crystal & system & method & remark & result \\
\hline
amorphous In-Ga-Zn oxide (In:Ga:Zn = 1:3:2) & O atom (bonded to 1 Ga and 2 Zn; 2.76 Å from the defect) at an O vacancy (charge +2; the missing O was bonded to 1 In, 1 Ga and 1 Zn; nearest metals Zn at 2.4 Å, In at 2.9 Å, Ga at 3.2 Å, Ga at 3.3 Å and Ga at 3.4 Å) & LAK on r2SCAN geometries & such values missed their lab check; a learned potential made the glass & ¹⁷O quadrupole coupling constant (C_Q) -4.52 MHz \\
InGaZnO$_{4}$ (amorphous, low density, 4.75 g/cm³) & O atom (bonded to 2 In and 1 Ga at 1.85 to 2.18 Å), quenched structure 3, no defects & LAK on r2SCAN geometries & such values missed their lab check; a learned potential made the glass & ¹⁷O quadrupole coupling constant (C_Q) 5.23 MHz \\
a-In–Ga–Zn–O with cation ratio In:Ga:Zn = 5:1:3 & O atom (bonded to 2 In, 1 Ga and 1 Zn at 1.86 to 2.26 Å), quenched structure 1, no defects & HSE06 on r2SCAN geometries & such values missed their lab check; a learned potential made the glass & ¹⁷O quadrupole coupling constant (C_Q) 2.93 MHz \\
amorphous In-Ga-Zn oxide (In:Ga:Zn = 1:1:4) & O atom (bonded to 1 In and 3 Zn at 1.96 to 2.22 Å), defect-free, quenched sample 1 & r2SCAN with semicore states & such values missed their lab check; a learned potential made the glass & ¹⁷O quadrupole coupling constant (C_Q) -3.45 MHz \\
amorphous indium zinc oxide with an atomic In:Zn ratio of 1:5 & O atom (bonded to 4 Zn; 2.57 Å from the defect) at an O vacancy holding one H (charge +1; as H on metal; the missing O was bonded to 4 Zn; nearest metals Zn at 1.8 Å, Zn at 1.8 Å, Zn at 2.4 Å, Zn at 2.9 Å and Zn at 3.1 Å) & LAK on r2SCAN geometries & such values missed their lab check; a learned potential made the glass & ¹⁷O quadrupole coupling constant (C_Q) 2.58 MHz \\
glassy In$_{2}$O$_{3}$ & O atom (bonded to 4 In at 2.06 to 2.40 Å), quenched structure 2, no defects & LAK on r2SCAN geometries & such values missed their lab check; a learned potential made the glass & ¹⁷O quadrupole coupling constant (C_Q) -2.05 MHz \\
a-In–Ga–Zn–O with cation ratio In:Ga:Zn = 4:2:3 & O atom (bonded to 1 In and 2 Ga; to 2 In and 1 Ga without the defect; 3.79 Å from the defect) at an O vacancy holding one H (charge +1; as H on metal; the missing O was bonded to 1 In, 1 Ga and 2 Zn; nearest metals Zn at 1.9 Å, Zn at 2.0 Å, Ga at 2.9 Å, Ga at 3.0 Å and In at 3.7 Å) & DFT-r2SCAN & such values missed their lab check; a learned potential made the glass; includes a lasting rearrangement of the glass & ¹⁷O quadrupole coupling constant (C_Q) 4.19 MHz; asymmetry η$_{Q}$ of the quadrupole coupling tensor 0.28 \\
a-In–Ga–Zn–O with cation ratio In:Ga:Zn = 1:1:2 & O atom (bonded to 2 In, 1 Ga and 1 Zn; 3.40 Å from the defect) at interstitial H (charge -1; as a hydroxyl; nearest metals Zn at 2.5 Å, In at 2.6 Å, Zn at 2.6 Å, Zn at 2.9 Å and Zn at 3.0 Å) & LAK on r2SCAN geometries & such values missed their lab check; a learned potential made the glass; it may ionize in a larger cell; metals trap two of the electrons, and in HSE06 such forms are almost never as stable as charge +1; includes a lasting rearrangement of the glass; the sign means little, as η is near 1 & ¹⁷O quadrupole coupling constant (C_Q) -3.14 MHz \\
a-In–Ga–Zn–O with cation ratio In:Ga:Zn = 2:2:1 & O atom (bonded to 1 In, 1 Ga and 1 Zn at 1.88 to 2.07 Å), quenched structure 3, no defects & DFT-r2SCAN & such values missed their lab check; a learned potential made the glass & ¹⁷O quadrupole coupling constant (C_Q) 5.68 MHz; asymmetry η$_{Q}$ of the quadrupole coupling tensor 0.63 \\
amorphous In-Ga oxide (In:Ga = 1:2) & O atom (bonded to 1 In and 2 Ga at 1.87 to 2.06 Å), defect-free, quenched sample 1 & DFT-r2SCAN & such values missed their lab check; a learned potential made the glass & ¹⁷O quadrupole coupling constant (C_Q) 4.49 MHz; asymmetry η$_{Q}$ of the quadrupole coupling tensor 0.65 \\
amorphous In-Ga-Zn oxide (In:Ga:Zn = 5:1:6) & O atom (bonded to 2 In and 2 Zn; 3.63 Å from the defect) (the lower in coupling of 2 such) at an O vacancy (charge 0; the missing O was bonded to 2 In and 2 Zn; nearest metals Zn at 1.7 Å, In at 1.8 Å, In at 2.0 Å, Zn at 2.4 Å and Zn at 3.1 Å) & HSE06 on r2SCAN geometries & such values missed their lab check; a learned potential made the glass; the sign means little, as η is near 1 & ¹⁷O quadrupole coupling constant (C_Q) -2.26 MHz \\
amorphous Ga-Zn oxide (Ga:Zn = 1:2) & O atom (bonded to 4 Zn at 1.94 to 2.13 Å), defect-free, quenched sample 1 & HSE06 on r2SCAN geometries & such values missed their lab check; a learned potential made the glass & ¹⁷O quadrupole coupling constant (C_Q) 3.91 MHz \\
a-In–Ga–Zn–O with cation ratio In:Ga:Zn = 3:1:2 & O atom (bonded to 3 In and 1 Zn at 2.05 to 2.40 Å), quenched structure 2, no defects & DFT-r2SCAN & such values missed their lab check; a learned potential made the glass & ¹⁷O quadrupole coupling constant (C_Q) 4.20 MHz; asymmetry η$_{Q}$ of the quadrupole coupling tensor 0.15 \\
a-In–Ga–Zn–O with cation ratio In:Ga:Zn = 2:1:1 & O atom (bonded to 1 In, 1 Ga and 1 Zn; 3.75 Å from the defect) at an O vacancy (charge +2; the missing O was bonded to 2 In, 1 Ga and 1 Zn; nearest metals In at 2.1 Å, Zn at 2.4 Å, Ga at 2.4 Å, In at 2.7 Å and In at 3.5 Å) & LAK on r2SCAN geometries & such values missed their lab check; a learned potential made the glass; the structure isn't a minimum in HSE06 & ¹⁷O quadrupole coupling constant (C_Q) 4.55 MHz \\
a-In–Ga–Zn–O with cation ratio In:Ga:Zn = 1:4:1 & O atom (bonded to 3 Ga; 2.99 Å from the defect) at an O vacancy holding two H (charge +2; as one H on metal and a hydroxyl; the missing O was bonded to 3 Ga; nearest metals Ga at 1.8 Å, Ga at 2.4 Å, Ga at 2.8 Å, Ga at 2.9 Å and Ga at 3.1 Å) & LAK on r2SCAN geometries & such values missed their lab check; a learned potential made the glass & ¹⁷O quadrupole coupling constant (C_Q) 5.34 MHz \\
a-In–Ga–Zn–O with cation ratio In:Ga:Zn = 1:2:1 & O atom (of a hydroxyl; neighbours Ga at 1.85 Å (which has 4 O), Zn at 1.95 Å (4 O); H at 1.008 Å; 1.01 Å from the defect) at interstitial H (charge -1; as a hydroxyl; nearest metals Zn at 2.4 Å, Ga at 2.5 Å, Zn at 2.6 Å, Ga at 2.7 Å and Zn at 2.7 Å) & HSE06 on r2SCAN geometries & such values missed their lab check; a learned potential made the glass; it may ionize in a larger cell; metals trap two of the electrons, and in HSE06 such forms are almost never as stable as charge +1 & ¹⁷O quadrupole coupling constant (C_Q) 5.52 MHz; asymmetry η$_{Q}$ of the quadrupole coupling tensor 0.60 \\